First-principles data

According to MACE-MPA-0 (machine-learned potential), Cu2RhTi [I4/mmm, no. 139] (uniaxially strained by -3% along [100]) has a mean atomic volume of 13.4 A^3/atom.